Calculated properties

Crystal & Symmetry & System & Functional & Remark & Result \\
\hline
[Ca(H$_{2}$SiO$_{4}$)(H$_{2}$O)$_{6}$](aq) & - & capped octahedral, singlet, ligand bound by 1 O, protonated at O ×2; ligand, in any protonation state: silicate & ωB97M-V/SMD//B3LYP-D4 with no outer waters & - & highest occupied orbital eigenvalue ε$_{H}$ -9.524 eV; LUMO energy (may be a diffuse state) 0.436 eV; gas-to-solution transfer energy (continuum solvent model) -303.8 kJ mol⁻¹; dipole moment μ 25.19 D \\
amorphous multicomponent oxide with In, Ga and Zn cations in a mole ratio of 3:2:1 & - & O atom (bonded to 1 In, 1 Ga and 2 Zn; to 1 Ga and 2 Zn without the defect; 3.30 Å from the defect) at interstitial H (charge -1; as a hydroxyl; nearest metals Ga at 2.4 Å, Ga at 2.5 Å, Zn at 2.5 Å, In at 2.7 Å and In at 2.7 Å) & HSE06 on r2SCAN geometries & such values missed their lab check; a learned potential made the glass; it may ionize in a larger cell; metals trap two of the electrons, and in HSE06 such forms are almost never as stable as charge +1 & NQCC C_Q for ¹⁷O 2.63 MHz \\
initially bare Si(100), with buckled dimers (p(2×2)), then modified (added H: 8.5 per nm²) & - & recoil ejection of H from the surface, kick along the outward normal to the H atom, which has 1 H-Si bond to the surface and is outermost, 1.18 nm² cell at 0 K, one trajectory after a recoil of 3.702 eV & r2SCAN molecular dynamics & - & force pulling the H atom back toward the surface at 2.13 fs 2.89 eV/Å; force pulling the H atom back toward the surface at 4.93 fs 2.36 eV/Å; force pulling the H atom back toward the surface at 9.1 fs 0.81 eV/Å; force pulling the H atom back toward the surface at 15.04 fs 0.34 eV/Å \\
Pd$_{2}$Al$_{3}$ & P$\bar{3}$m1 & unsupported 0.21-nm-thick nanosheet with (11$\bar{2}$0) faces, made, 1 atomic layer & r²SCAN & - & density of states at the Fermi level 0.621 states/(eV atom) \\
β-gallium oxide & C2/m & C$_\text{O}$-Zn$_\text{Ga}$ pair, charge 0, spin 1/2, on the Ga site with 4 O at a mean 1.84 Å and the O site with 3 Ga at a mean 1.87 Å, about C1 symmetry, nucleus: O with 1 C at 1.46 Å and 2 Ga at 2.00 Å, 1.46 Å from the atom with the most spin & r2SCAN on HSE06 geometries & - & ¹⁷O nuclear quadrupole coupling e²Qq/h -7.00 MHz; local spin population from Voronoi analysis 0.061 electrons \\
β-Si$_{3}$N$_{4}$(10$\bar{1}$0) surface with 4.5 NH$_{2}$ and 4.5 NH groups per nm² & - & surface Si atom (bonded to 3 N, and to O of the adsorbate; 1.3 Å below the adsorbate-free surface's top heavy atom) beside adsorbed atomic O, coverage 0.76 per nm² & r2SCAN ΔSCF on r2SCAN+rVV10 geometries & its lab check passed, but had no case like this; at best metastable, as a reacted form is lower; a bond of the surface opens & Si 2p3/2 binding energy (referenced to the vacuum level of the adsorbate-free surface, calibrated to one measured line) 105.88 eV; Si 2p3/2 relative binding energy (substrate line set to zero) 0.31 eV; Si 2p3/2 initial-state shift vs. the substrate line 0.10 eV; Si 2p3/2 core-level shift from the substrate line (final-state part only) 0.21 eV \\
the gas-phase reaction AlH2Me → AlHMe + H & - & - & a collision-limit estimate on PBE0-D3(BJ) & not checked against measurements & log10(k∞,max/s⁻¹) at 200 °C -20.3; log10(k∞,max/s⁻¹) at 300 °C -13.8; log10(k∞,max/s⁻¹) at 400 °C -9.3 \\
In$_{2}$O$_{3}$ in the amorphous state & - & O atom (bonded to 4 In; 3.10 Å from the defect) at an O vacancy with one H 2.5 Å away (charge -1; as H on metal; the missing O was bonded to 3 In; the metals nearest to the vacant site are In at 1.7 Å, In at 2.0 Å, In at 2.5 Å, In at 3.3 Å and In at 4.0 Å) & r²SCAN & not checked against measurements; a learned potential made the glass; it may ionize in a larger cell; metals trap two of the electrons, and in HSE06 such forms are almost never as stable as charge +1; without the cell's charged background, about 0.2 eV higher per unit of positive charge; with the core hole its sign may differ & initial-state O 1s core-level binding energy shift relative to the O average in the defect-free film 0.37 eV; initial-state contribution to the O 1s binding energy shift, referenced to the same atom with no defect present 0.10 eV \\
amorphous In-Ga-Zn oxide (In:Ga:Zn = 1:4:1) & - & Zn atom (bonded to 5 O and 1 H; to 5 O without the defect; 1.91 Å from the defect) at interstitial H (charge -1; as H on metal; nearest metals Ga at 1.7 Å, Zn at 1.9 Å, Ga at 2.5 Å, Ga at 2.6 Å and Ga at 3.2 Å) & r²SCAN & not checked against measurements; a learned potential made the glass; usually not the lowest form at this charge; without the cell's charged background, about 0.2 eV higher per unit of positive charge; with the core hole its sign may differ & initial-state Zn 1s core-level binding energy shift relative to the Zn average in the defect-free film -0.26 eV; initial-state contribution to the Zn 1s binding energy shift, referenced to the same atom with no defect present -0.14 eV \\
calcium- and titanium-codoped wurtzite AlN, with 8.33% and 8.33% of cation sites occupied, respectively & - & (0001) film at -1% biaxial strain, one quasi-random Al40Ca4Ti4N48 cell, uniform polarization reversal through the layered hexagonal structure & HSE06 on r2SCAN+rVV10 geometries & not checked against measurements & polarization switching barrier 438.9 meV per formula unit \\
rearranged form of bare C54-TiSi$_{2}$(001), after adsorbing 3.8 S per nm² & - & reaction S(g) → S(surface), 1.57 nm² cell & rev-vdW-DF2//r2SCAN+rVV10 & not checked against measurements; a rebuilt layer, which a real surface needn't reach & mean reaction energy between zero coverage and this coverage -5.21 eV \\
molybdenum mononitride & Pnma & vacancy-mediated Cd diffusion, on Mo's site, paired with a vacancy of Mo, axes b < c < a & PBEsol on r2SCAN geometries & not checked against measurements; the perfect host can distort, which makes this less sure; a structure wasn't relaxed in its final electronic state; activation energies built on it missed their lab check & migration barrier E$_{m}$ (∥ [010]) 3.44 eV; upper bound on the migration barrier within the (100) plane 3.58 eV; upper bound on the 3D migration barrier 3.85 eV; highest transition-state energy among the impurity hops, referenced to the ground-state impurity–vacancy complex 0.40 eV \\